Formula; Space group; Method; Result
Mg3NiY; P21/m; DFT (r2SCAN); "CIE 1976 lightness 84; CIELAB a* (+ red, − green) -1; CIELAB b* (+ yellow, − blue) 1; C* 1"
B6RuTb2; Pbam; DFT (r2SCAN); ⟨ε_2^inter⟩ (800–2500 nm) 13
CuLaNiP2; I-4m2; DFT (r2SCAN); "reflection dip wavelength λ_dip 480 nm; reflectivity at the dip wavelength 40 %"
Ru4Ti3Zn; R-3m; DFT (r2SCAN); "single-crystal elastic constant C11 352 GPa; single-crystal elastic constant C12 162 GPa; single-crystal elastic constant C13 160 GPa; single-crystal elastic constant C33 345 GPa; single-crystal elastic constant C44 100 GPa; single-crystal elastic constant C14 7.4 GPa"